Calculated properties

Q: What does HSE06@PBE give for a 2D form of ZrHf2Se4S2?
A: The theoretical band-gap energy is 1.40 eV.

Task: estimate the PBEsol result for trigonal In3P2As [P3m1] (remark: doubtful: the gap is so narrow that the bands may be crossed or inverted).
Answer: theoretical band-gap energy 0.14 eV